Relaxed structures from a DFT study of SiH3SiH2 adsorbed on Si-terminated CoSi2(111) precovered with 2.7 Me-amd per nm²

They can include metastable forms and reference structures, such as a clean host or a free molecule. Learned potentials proposed many of the starting structures, and made any amorphous part.

A slab (C16Co48H41N8Si98), relaxed in rev-vdW-DF2 with the first 72 atoms held:
211
Lattice="13.1029 0 0 -6.5515 11.3475 0 0 0 30" pbc="T T F"
Si 4.368 0 6
Si 10.919 0 6
Si 1.092 1.891 6
Si 7.643 1.891 6
Si -2.184 3.783 6
Si 4.368 3.783 6
Si 1.092 5.674 6
Si 7.643 5.674 6
Si -2.184 7.565 6
Si 4.368 7.565 6
Si -5.46 9.456 6
Si 1.092 9.456 6
Co 2.184 0 6.772
Co 8.735 0 6.772
Co -1.092 1.891 6.772
Co 5.46 1.891 6.772
Co 2.184 3.783 6.772
Co 8.735 3.783 6.772
Co -1.092 5.674 6.772
Co 5.459 5.674 6.772
Co -4.368 7.565 6.772
Co 2.184 7.565 6.772
Co -1.092 9.456 6.772
Co 5.459 9.456 6.772
Si 0 0 7.544
Si 6.551 0 7.544
Si 3.276 1.891 7.544
Si 9.827 1.891 7.544
Si 0 3.783 7.544
Si 6.551 3.783 7.544
Si -3.276 5.674 7.544
Si 3.276 5.674 7.544
Si 0 7.565 7.544
Si 6.551 7.565 7.544
Si -3.276 9.456 7.544
Si 3.276 9.456 7.544
Si 2.184 0 9.088
Si 8.735 0 9.088
Si -1.092 1.891 9.088
Si 5.46 1.891 9.088
Si 2.184 3.783 9.088
Si 8.735 3.783 9.088
Si -1.092 5.674 9.088
Si 5.459 5.674 9.088
Si -4.368 7.565 9.088
Si 2.184 7.565 9.088
Si -1.092 9.456 9.088
Si 5.459 9.456 9.088
Co 0 0 9.861
Co 6.551 0 9.861
Co 3.276 1.891 9.861
Co 9.827 1.891 9.861
Co 0 3.783 9.861
Co 6.551 3.783 9.861
Co -3.276 5.674 9.861
Co 3.276 5.674 9.861
Co 0 7.565 9.861
Co 6.551 7.565 9.861
Co -3.276 9.456 9.861
Co 3.276 9.456 9.861
Si 4.368 0 10.633
Si 10.919 0 10.633
Si 1.092 1.891 10.633
Si 7.643 1.891 10.633
Si -2.184 3.783 10.633
Si 4.368 3.783 10.633
Si 1.092 5.674 10.633
Si 7.643 5.674 10.633
Si -2.184 7.565 10.633
Si 4.368 7.565 10.633
Si -5.46 9.456 10.633
Si 1.092 9.456 10.633
Si 0.015 0.021 12.173
Si 6.553 0.025 12.175
Si 3.292 1.874 12.184
Si 9.835 1.884 12.179
Si -0.012 3.78 12.177
Si 6.543 3.789 12.176
Si -3.259 5.684 12.176
Si 3.287 5.688 12.173
Si -0.004 7.549 12.169
Si 6.566 7.553 12.165
Si -3.284 9.459 12.168
Si 3.23 9.456 12.173
Co 7.654 1.925 12.942
Co 4.356 3.793 12.929
Co 1.107 5.66 12.943
Co 4.383 7.594 12.918
Co 7.623 9.471 12.949
Co 4.377 11.315 12.923
Co 1.117 1.912 12.959
Co 10.9 3.774 12.976
Co 7.659 5.646 12.96
Co -2.169 7.59 12.995
Co 1.02 9.464 12.979
Co -2.167 11.317 12.966
Si 2.19 7.571 13.635
Si 8.722 7.573 13.606
Si 8.735 0.003 13.656
Si -1.084 1.876 13.658
Si 5.451 1.896 13.685
Si -1.081 5.669 13.665
Si 5.468 5.693 13.679
Si 5.468 9.451 13.742
Si -4.37 11.345 13.712
Si 2.191 3.789 13.76
Si 8.746 3.788 13.801
Si -1.127 9.452 13.824
Si 7.655 1.934 15.227
Si 4.35 3.812 15.205
Si 4.411 7.601 15.205
Si 4.374 11.291 15.202
Si 1.12 1.927 15.261
Si 10.881 3.788 15.31
Si 1.141 5.648 15.26
Si 7.706 5.665 15.288
Si 0.97 9.436 15.295
Si 7.62 9.444 15.26
Si -2.194 11.265 15.273
Si -2.102 7.598 15.351
Co -4.286 7.55 15.837
Co 11.992 1.863 15.924
Co -1.033 5.653 15.924
Co 2.195 7.592 15.888
Co 2.143 11.336 15.939
Co 2.181 0.002 16.022
Co 5.422 1.892 15.981
Co 5.519 5.723 15.978
Co 2.252 3.822 16.174
Co 5.47 9.434 16.21
Co 8.719 3.756 16.32
Si 6.455 3.788 16.528
Co -1.194 9.456 16.532
Si 3.204 9.468 16.543
Si 0.005 0.039 16.631
Si 6.569 0.076 16.553
Si 9.878 1.762 16.591
Si 3.354 5.807 16.574
Si 3.279 1.825 16.67
Si 0.013 3.752 16.66
Si -3.211 5.697 16.692
Si 0.061 7.503 16.729
Si 6.707 7.559 16.78
Si -3.651 9.391 16.974
N 2.607 3.2 18.136
H 4.598 3.864 18.228
H 7.537 1.861 18.334
N 8.633 3.654 18.346
N 0.296 3.25 18.442
N 9.862 5.589 18.523
H 1.223 5.737 18.528
N 0.355 7.621 18.526
Si 4.92 9.475 18.46
N -0.822 9.597 18.503
H 4.634 0.033 18.632
H 5.91 5.776 18.646
H -2.249 7.409 18.631
N 7.182 7.418 18.61
H -1.758 3.361 18.696
N -4.518 9.325 18.698
C 1.502 3.002 18.925
C 3.793 3.6 18.923
H -4.052 11.346 18.858
C 7.861 2.629 19.047
C 9.255 4.54 19.112
H 4.485 8.155 19.065
C 1.118 6.59 19.211
C -0.086 8.716 19.172
C -1.214 10.799 19.239
C -0.88 3.071 19.285
C -2.48 6.562 19.289
C 7.899 8.317 19.292
H 6.212 0.1 19.441
C 6.508 6.356 19.362
H 6.041 9.885 19.395
H 1.919 10.733 19.392
H 6.95 3.063 19.508
H 3.565 4.484 19.544
H 2.134 6.938 19.472
C -4.388 10.536 19.519
H -1.02 2.019 19.576
H 4.17 2.786 19.564
H 10.277 0.914 19.733
H -1.53 6.138 19.654
Si 3.383 10.803 19.682
H 8.445 2.125 19.832
H 7.228 5.679 19.841
H -5.372 10.824 19.924
H 0.607 6.239 20.125
H 5.829 6.774 20.123
H -3.048 6.954 20.146
H -0.816 3.701 20.188
H -1.69 10.557 20.203
C 1.65 2.547 20.352
H -3.679 10.433 20.356
H 2.581 1.989 20.497
H 0.81 1.905 20.643
C 9.326 4.349 20.609
C 0.216 8.86 20.643
H 9.82 3.393 20.843
C 7.901 8.226 20.804
H 1.17 8.385 20.898
H 0.278 9.908 20.948
H 1.664 3.409 21.042
H 8.322 4.295 21.056
H 9.882 5.15 21.104
H 7.952 7.182 21.137
H 3.541 10.335 21.116
H -0.575 8.373 21.242
H 6.97 8.654 21.212
H -4.357 8.769 21.239

A slab (C16Co48H41N8Si98), relaxed in rev-vdW-DF2 with the first 72 atoms held:
211
Lattice="13.1029 0 0 -6.5515 11.3475 0 0 0 30" pbc="T T F"
Si 4.368 0 6
Si 10.919 0 6
Si 1.092 1.891 6
Si 7.643 1.891 6
Si -2.184 3.783 6
Si 4.368 3.783 6
Si 1.092 5.674 6
Si 7.643 5.674 6
Si -2.184 7.565 6
Si 4.368 7.565 6
Si -5.46 9.456 6
Si 1.092 9.456 6
Co 2.184 0 6.772
Co 8.735 0 6.772
Co -1.092 1.891 6.772
Co 5.46 1.891 6.772
Co 2.184 3.783 6.772
Co 8.735 3.783 6.772
Co -1.092 5.674 6.772
Co 5.459 5.674 6.772
Co -4.368 7.565 6.772
Co 2.184 7.565 6.772
Co -1.092 9.456 6.772
Co 5.459 9.456 6.772
Si 0 0 7.544
Si 6.551 0 7.544
Si 3.276 1.891 7.544
Si 9.827 1.891 7.544
Si 0 3.783 7.544
Si 6.551 3.783 7.544
Si -3.276 5.674 7.544
Si 3.276 5.674 7.544
Si 0 7.565 7.544
Si 6.551 7.565 7.544
Si -3.276 9.456 7.544
Si 3.276 9.456 7.544
Si 2.184 0 9.088
Si 8.735 0 9.088
Si -1.092 1.891 9.088
Si 5.46 1.891 9.088
Si 2.184 3.783 9.088
Si 8.735 3.783 9.088
Si -1.092 5.674 9.088
Si 5.459 5.674 9.088
Si -4.368 7.565 9.088
Si 2.184 7.565 9.088
Si -1.092 9.456 9.088
Si 5.459 9.456 9.088
Co 0 0 9.861
Co 6.551 0 9.861
Co 3.276 1.891 9.861
Co 9.827 1.891 9.861
Co 0 3.783 9.861
Co 6.551 3.783 9.861
Co -3.276 5.674 9.861
Co 3.276 5.674 9.861
Co 0 7.565 9.861
Co 6.551 7.565 9.861
Co -3.276 9.456 9.861
Co 3.276 9.456 9.861
Si 4.368 0 10.633
Si 10.919 0 10.633
Si 1.092 1.891 10.633
Si 7.643 1.891 10.633
Si -2.184 3.783 10.633
Si 4.368 3.783 10.633
Si 1.092 5.674 10.633
Si 7.643 5.674 10.633
Si -2.184 7.565 10.633
Si 4.368 7.565 10.633
Si -5.46 9.456 10.633
Si 1.092 9.456 10.633
Si 0.015 0.028 12.174
Si 6.555 0.025 12.172
Si 3.287 1.88 12.182
Si 9.837 1.888 12.177
Si -0.016 3.784 12.175
Si 6.53 3.795 12.178
Si -3.264 5.685 12.176
Si 3.282 5.691 12.172
Si 0.001 7.544 12.169
Si 6.564 7.552 12.166
Si -3.284 9.456 12.166
Si 3.23 9.456 12.173
Co 7.657 1.93 12.934
Co 4.338 3.799 12.945
Co 4.381 7.592 12.918
Co 7.62 9.469 12.943
Co 4.376 11.319 12.919
Co 1.115 1.924 12.966
Co 10.897 3.778 12.978
Co 7.654 5.648 12.963
Co 1.11 5.655 12.96
Co -2.168 7.589 12.99
Co 1.021 9.462 12.978
Co -2.167 11.318 12.953
Si 8.733 0.005 13.648
Si 2.189 7.571 13.642
Si 8.724 7.574 13.616
Si 5.453 1.897 13.664
Si 12.015 1.88 13.661
Si -1.084 5.67 13.661
Si 5.465 5.696 13.688
Si 5.463 9.454 13.735
Si -4.371 11.346 13.692
Si 2.182 3.79 13.797
Si 8.744 3.794 13.801
Si -1.128 9.453 13.814
Si 7.664 1.942 15.218
Si 4.33 3.828 15.228
Si 4.408 7.605 15.202
Si 4.367 11.296 15.198
Si 1.101 1.948 15.278
Si 10.878 3.795 15.313
Si 1.134 5.633 15.289
Si 7.705 5.677 15.293
Si -2.113 7.604 15.342
Si 0.967 9.43 15.291
Si 7.606 9.448 15.251
Si -2.193 11.272 15.255
Co 5.445 1.904 15.944
Co 11.982 1.87 15.929
Co -1.043 5.662 15.916
Co -4.291 7.566 15.852
Co 2.19 7.58 15.897
Co 2.137 11.331 15.929
Co 2.169 0.01 15.985
Co 5.519 5.735 15.994
Co 5.458 9.439 16.203
Co 2.237 3.814 16.305
Co 8.716 3.763 16.321
Si 6.564 0.078 16.536
Si 6.451 3.797 16.53
Co -1.214 9.467 16.505
Si 3.195 9.464 16.535
Si -0.005 0.04 16.619
Si 3.315 1.801 16.572
Si 9.862 1.762 16.583
Si 3.368 5.818 16.599
Si -0.025 3.746 16.716
Si -3.22 5.706 16.699
Si 0.047 7.521 16.728
Si 6.704 7.578 16.795
Si -3.68 9.421 16.977
H 7.532 1.861 18.326
N 2.428 3.59 18.318
N 8.598 3.672 18.345
H 4.515 3.816 18.297
N 0.14 3.426 18.519
N 9.827 5.607 18.53
H 1.298 5.84 18.532
N 0.32 7.667 18.527
Si 4.883 9.484 18.452
N -0.88 9.629 18.474
H 4.564 0.061 18.578
H 11.189 3.172 18.639
H -2.305 7.438 18.636
N 7.181 7.479 18.631
H 6.002 5.765 18.676
N -4.563 9.418 18.694
H 2.428 0.107 18.817
C 7.824 2.643 19.039
C 3.704 3.704 19.025
C 1.359 3.38 19.081
C 9.2 4.568 19.116
H 4.464 8.16 19.057
C 1.102 6.662 19.229
C -0.153 8.755 19.162
C -1.299 10.826 19.201
C -1.048 3.152 19.31
C -2.544 6.598 19.301
C 7.866 8.41 19.304
H 6.118 0.13 19.43
C 6.526 6.412 19.393
H 5.99 9.922 19.385
H 1.862 10.703 19.363
H 6.895 3.066 19.471
C -4.47 10.655 19.486
H 3.929 2.809 19.633
H 2.079 7.059 19.556
H 10.201 0.92 19.662
H 3.717 4.591 19.687
H -1.599 6.191 19.698
Si 3.324 10.806 19.652
H -1.02 2.147 19.761
H 8.397 2.157 19.843
H 7.253 5.806 19.947
H -5.47 10.943 19.853
H -1.188 3.906 20.103
H 0.561 6.253 20.101
H 5.782 6.824 20.094
H -3.138 6.997 20.137
H -1.8 10.578 20.15
H -3.788 10.582 20.346
C 1.511 3.124 20.558
C 9.221 4.396 20.617
C 0.093 8.911 20.641
H 2.14 2.237 20.729
C 7.852 8.355 20.817
H 9.738 3.46 20.881
H 0.231 9.96 20.92
H 2.016 3.971 21.049
H 8.205 4.312 21.028
H 0.986 8.363 20.959
H 0.552 2.962 21.055
H 9.733 5.221 21.123
H 3.492 10.368 21.095
H 7.902 7.322 21.18
H -0.769 8.518 21.21
H 6.917 8.792 21.205
H -4.411 8.912 21.246

A slab (C16Co48H41N8Si98), relaxed in rev-vdW-DF2 with the first 72 atoms held:
211
Lattice="13.1029 0 0 -6.5515 11.3475 0 0 0 30" pbc="T T F"
Si 4.368 0 6
Si 10.919 0 6
Si 1.092 1.891 6
Si 7.643 1.891 6
Si -2.184 3.783 6
Si 4.368 3.783 6
Si 1.092 5.674 6
Si 7.643 5.674 6
Si -2.184 7.565 6
Si 4.368 7.565 6
Si -5.46 9.456 6
Si 1.092 9.456 6
Co 2.184 0 6.772
Co 8.735 0 6.772
Co -1.092 1.891 6.772
Co 5.46 1.891 6.772
Co 2.184 3.783 6.772
Co 8.735 3.783 6.772
Co -1.092 5.674 6.772
Co 5.459 5.674 6.772
Co -4.368 7.565 6.772
Co 2.184 7.565 6.772
Co -1.092 9.456 6.772
Co 5.459 9.456 6.772
Si 0 0 7.544
Si 6.551 0 7.544
Si 3.276 1.891 7.544
Si 9.827 1.891 7.544
Si 0 3.783 7.544
Si 6.551 3.783 7.544
Si -3.276 5.674 7.544
Si 3.276 5.674 7.544
Si 0 7.565 7.544
Si 6.551 7.565 7.544
Si -3.276 9.456 7.544
Si 3.276 9.456 7.544
Si 2.184 0 9.088
Si 8.735 0 9.088
Si -1.092 1.891 9.088
Si 5.46 1.891 9.088
Si 2.184 3.783 9.088
Si 8.735 3.783 9.088
Si -1.092 5.674 9.088
Si 5.459 5.674 9.088
Si -4.368 7.565 9.088
Si 2.184 7.565 9.088
Si -1.092 9.456 9.088
Si 5.459 9.456 9.088
Co 0 0 9.861
Co 6.551 0 9.861
Co 3.276 1.891 9.861
Co 9.827 1.891 9.861
Co 0 3.783 9.861
Co 6.551 3.783 9.861
Co -3.276 5.674 9.861
Co 3.276 5.674 9.861
Co 0 7.565 9.861
Co 6.551 7.565 9.861
Co -3.276 9.456 9.861
Co 3.276 9.456 9.861
Si 4.368 0 10.633
Si 10.919 0 10.633
Si 1.092 1.891 10.633
Si 7.643 1.891 10.633
Si -2.184 3.783 10.633
Si 4.368 3.783 10.633
Si 1.092 5.674 10.633
Si 7.643 5.674 10.633
Si -2.184 7.565 10.633
Si 4.368 7.565 10.633
Si -5.46 9.456 10.633
Si 1.092 9.456 10.633
Si 0.031 0.035 12.147
Si 9.811 1.919 12.137
Si -3.253 5.68 12.147
Si 6.523 7.564 12.146
Si 3.279 1.865 12.19
Si 0.03 3.766 12.181
Si 6.502 3.819 12.175
Si 3.282 5.693 12.203
Si 0.064 7.58 12.202
Si 3.243 9.43 12.161
Si -3.222 9.454 12.155
Si -0.017 11.343 12.185
Co 10.928 0.049 12.868
Co -2.153 3.784 12.905
Co -2.111 7.557 12.913
Co -5.42 9.486 12.871
Co 1.112 1.885 12.957
Co 7.614 1.962 13.009
Co 4.332 3.77 13.004
Co 1.105 5.65 12.975
Co 7.638 5.743 13.014
Co -2.18 11.318 12.969
Co 4.375 7.603 13.097
Co 1.106 9.474 13.14
Si 5.499 9.53 13.443
Si 8.763 0.061 13.489
Si 8.768 3.84 13.494
Si -4.309 7.626 13.482
Si 5.407 1.86 13.743
Si 12.018 1.874 13.663
Si -1.095 5.641 13.703
Si 5.433 5.642 13.714
Si -4.384 11.323 13.723
Si 2.146 3.738 13.801
Si 2.153 7.509 13.791
Si -1.138 9.427 13.803
Si 10.807 3.535 15.212
Si -2.27 7.406 15.234
Si 7.578 9.215 15.175
Si 4.271 11.083 15.169
Si 7.428 1.503 15.293
Si 0.968 1.705 15.284
Si 7.464 5.299 15.293
Si 0.933 5.479 15.308
Si -2.362 11.153 15.292
Si 4.191 3.533 15.351
Si 4.179 7.228 15.384
Si 0.804 9.133 15.447
Co 8.602 3.345 15.642
Co 8.62 7.18 15.644
Co 5.358 9.089 15.592
Co 2.054 10.931 15.637
Co 11.852 1.616 15.95
Co -1.308 5.446 16.009
Co 5.323 5.378 16.016
Co -4.579 11.107 16.026
Co 5.307 1.649 16.073
Co 2.008 7.329 16.117
Co 1.994 3.583 16.203
Co -1.359 9.292 16.176
Si 9.578 1.443 16.599
Si 9.538 5.236 16.624
Si 6.543 7.348 16.575
Si 3.311 9.249 16.617
Si 3.113 1.627 16.738
Si -0.239 3.547 16.654
Si 6.584 3.532 16.738
Si 6.23 10.915 16.677
Si 3.156 5.471 16.764
Si -0.231 7.325 16.773
Si -3.653 9.037 16.759
Si 0.034 11.145 16.81
N 6.804 7.585 18.421
N 3.669 9.485 18.448
N 9.242 1.326 18.453
H 11.062 2.355 18.494
Si 1.97 3.627 18.525
N 7.072 3.833 18.541
N 9.132 5.07 18.467
H 4.836 6.884 18.523
N 5.732 10.697 18.496
N 7.214 0.054 18.6
H -2.137 6.068 18.558
H 1.775 8.605 18.603
N -4.266 8.828 18.552
H 0.902 0.51 18.694
H 5.393 2.62 18.809
H -0.846 10.024 18.918
H -2.898 10.355 18.857
C 8.252 0.72 19.141
C 8.11 4.474 19.12
C 7.828 8.13 19.105
C 4.708 10.055 19.091
C 10.306 2.002 19.212
H 1.295 2.461 19.209
H 3.317 3.595 19.212
C 5.7 6.995 19.191
C 0.159 0.034 19.349
C -2.875 5.656 19.262
H 0.29 6.494 19.333
C 2.633 8.819 19.256
C 6.034 3.273 19.42
C -3.362 9.554 19.449
C -0.276 10.746 19.518
H 5.943 5.986 19.552
H 2.978 7.848 19.65
H 9.934 2.872 19.768
H 5.386 4.055 19.849
H -2.56 8.906 19.845
H 10.813 1.325 19.912
H -2.348 4.901 19.869
Si 1.001 5.306 19.916
H -3.216 6.472 19.912
H 5.568 0.119 19.968
H -0.298 0.821 19.968
H 5.41 7.62 20.045
H -5.844 10.689 20.003
H 2.291 9.441 20.093
H 6.453 2.676 20.24
H -3.891 10.028 20.288
H 0.228 10.185 20.319
C 8.1 4.513 20.638
C 7.839 7.973 20.614
C 4.701 10.008 20.607
C 8.284 0.78 20.659
H 2.055 5.886 20.828
H 0.003 4.666 20.852
H 7.311 7.071 20.928
H 9.005 1.506 21.039
H 7.125 4.854 21.011
H -4.239 7.923 20.998
H 4.21 9.107 20.988
H 5.712 10.047 21.018
H 4.163 10.874 21.023
H 7.294 1.031 21.06
H 8.248 3.507 21.055
H 8.874 5.16 21.052
H 7.355 8.824 21.118
H 1.993 11.149 21.088

A slab (C16Co48H41N8Si98), relaxed in rev-vdW-DF2 with the first 72 atoms held:
211
Lattice="13.1029 0 0 -6.5515 11.3475 0 0 0 30" pbc="T T F"
Si 4.368 0 6
Si 10.919 0 6
Si 1.092 1.891 6
Si 7.643 1.891 6
Si -2.184 3.783 6
Si 4.368 3.783 6
Si 1.092 5.674 6
Si 7.643 5.674 6
Si -2.184 7.565 6
Si 4.368 7.565 6
Si -5.46 9.456 6
Si 1.092 9.456 6
Co 2.184 0 6.772
Co 8.735 0 6.772
Co -1.092 1.891 6.772
Co 5.46 1.891 6.772
Co 2.184 3.783 6.772
Co 8.735 3.783 6.772
Co -1.092 5.674 6.772
Co 5.459 5.674 6.772
Co -4.368 7.565 6.772
Co 2.184 7.565 6.772
Co -1.092 9.456 6.772
Co 5.459 9.456 6.772
Si 0 0 7.544
Si 6.551 0 7.544
Si 3.276 1.891 7.544
Si 9.827 1.891 7.544
Si 0 3.783 7.544
Si 6.551 3.783 7.544
Si -3.276 5.674 7.544
Si 3.276 5.674 7.544
Si 0 7.565 7.544
Si 6.551 7.565 7.544
Si -3.276 9.456 7.544
Si 3.276 9.456 7.544
Si 2.184 0 9.088
Si 8.735 0 9.088
Si -1.092 1.891 9.088
Si 5.46 1.891 9.088
Si 2.184 3.783 9.088
Si 8.735 3.783 9.088
Si -1.092 5.674 9.088
Si 5.459 5.674 9.088
Si -4.368 7.565 9.088
Si 2.184 7.565 9.088
Si -1.092 9.456 9.088
Si 5.459 9.456 9.088
Co 0 0 9.861
Co 6.551 0 9.861
Co 3.276 1.891 9.861
Co 9.827 1.891 9.861
Co 0 3.783 9.861
Co 6.551 3.783 9.861
Co -3.276 5.674 9.861
Co 3.276 5.674 9.861
Co 0 7.565 9.861
Co 6.551 7.565 9.861
Co -3.276 9.456 9.861
Co 3.276 9.456 9.861
Si 4.368 0 10.633
Si 10.919 0 10.633
Si 1.092 1.891 10.633
Si 7.643 1.891 10.633
Si -2.184 3.783 10.633
Si 4.368 3.783 10.633
Si 1.092 5.674 10.633
Si 7.643 5.674 10.633
Si -2.184 7.565 10.633
Si 4.368 7.565 10.633
Si -5.46 9.456 10.633
Si 1.092 9.456 10.633
Si 13.093 -0.001 12.183
Si 3.278 1.918 12.18
Si 9.811 1.872 12.168
Si 0.03 3.765 12.163
Si 6.544 3.769 12.184
Si 3.29 5.672 12.177
Si 9.793 5.682 12.162
Si 0.012 7.595 12.157
Si 6.583 7.585 12.186
Si 3.279 9.426 12.179
Si -3.275 9.475 12.171
Si -0.025 11.346 12.179
Co 10.916 3.776 12.879
Co 1.105 5.685 12.915
Co 4.41 7.536 12.942
Co -2.196 7.577 12.905
Co 4.326 11.326 12.944
Co 4.331 0.014 12.969
Co 1.11 1.869 12.992
Co 7.647 1.862 12.978
Co 4.361 3.807 13.001
Co 7.61 5.676 12.99
Co -5.428 9.489 12.97
Co 1.108 9.484 12.992
Si -1.098 5.672 13.539
Si 11.997 1.889 13.616
Si 8.741 3.778 13.624
Si 5.453 1.893 13.67
Si 2.168 3.792 13.721
Si -4.36 7.559 13.709
Si 2.206 7.569 13.669
Si -1.099 9.468 13.654
Si 5.471 9.451 13.683
Si 2.193 0.014 13.83
Si 8.726 0.003 13.818
Si 5.459 5.66 13.825
Si -2.143 3.822 15.154
Si 1.101 5.735 15.209
Si 4.41 7.531 15.233
Si -2.182 7.583 15.201
Si 4.328 11.332 15.227
Si 4.318 0.034 15.306
Si 7.64 1.846 15.31
Si 1.142 1.867 15.325
Si 4.331 3.828 15.336
Si 7.601 5.653 15.319
Si -5.388 9.481 15.263
Si 1.101 9.519 15.334
Co -1.058 5.74 15.767
Co -1.071 1.88 15.873
Co 5.445 1.92 15.933
Co 8.762 3.776 15.878
Co 2.227 7.614 15.949
Co -1.11 9.498 15.915
Co 2.088 3.813 16.024
Co 8.762 7.502 16.026
Co 5.498 9.452 15.984
Co 8.772 0.028 16.346
Co 5.416 5.692 16.319
Co -4.35 11.324 16.384
Si 9.914 2.01 16.518
Si 13.014 0.018 16.565
Si 3.126 5.69 16.642
Si 0.005 7.611 16.643
Si 6.629 7.638 16.602
Si -3.194 9.327 16.648
Si 3.358 9.393 16.603
Si 6.505 0.011 16.747
Si 3.29 1.963 16.747
Si 6.596 3.764 16.682
Si -0.197 3.875 16.723
Si -3.138 5.595 16.68
H 11.025 0.069 18.33
N 5.534 5.915 18.334
H 4.32 7.633 18.345
H 7.605 9.438 18.386
N -4.501 11.291 18.405
N 2.372 11.329 18.369
N -0.949 3.802 18.484
N 6.793 3.999 18.49
N -2.793 5.324 18.511
N 3.138 1.964 18.57
H 0.328 2.165 18.61
H 7.969 2.301 18.555
H 4.059 3.817 18.618
N 0.084 11.189 18.571
H 8.657 6.587 18.701
H -1.949 10.793 18.689
H 0.847 5.655 18.921
Si 0.338 7.07 18.909
C 10.204 0.168 19.05
C -1.857 4.566 19.122
C 6.195 5.046 19.087
C 4.801 6.953 19.056
C -5.117 10.167 19.111
C 1.3 11.283 19.149
C 2.514 0.928 19.164
C -0.158 2.873 19.296
C 7.505 3.002 19.26
C 3.658 3.086 19.331
C 9.423 6.139 19.352
C -1.111 10.984 19.374
H 10.276 1.176 19.503
H 4.012 6.507 19.688
H -0.954 7.052 19.698
H 5.458 7.563 19.703
H -5.97 10.488 19.737
H -3.128 6.971 19.827
H -4.385 9.646 19.758
H 3.81 10.763 19.843
H 6.826 2.443 19.926
H 0.627 3.397 19.871
H 8.319 3.441 19.864
H 2.872 3.6 19.912
H 5.196 0.52 19.989
H -0.787 2.29 19.987
H 4.47 2.779 20.015
H -1.013 10.101 20.03
H 8.927 5.541 20.13
H 2.895 8.77 20.233
C 7.983 0.112 20.642
C -1.861 4.518 20.636
C 6.223 5.196 20.587
Si 1.711 7.937 20.613
C 2.361 0.887 20.663
H 1.296 0.839 20.942
H 8.445 1.088 20.856
H 6.631 6.176 20.874
H 10.609 3.687 20.997
H -0.851 4.364 21.027
H 5.199 5.154 20.993
H 2.804 1.761 21.148
H 6.816 4.417 21.074
H -2.244 5.445 21.069
H 2.088 10.701 21.083
H -3.716 11.331 21.075
H 7.018 0.066 21.153
H 2.26 6.773 21.394
H 0.919 8.73 21.612
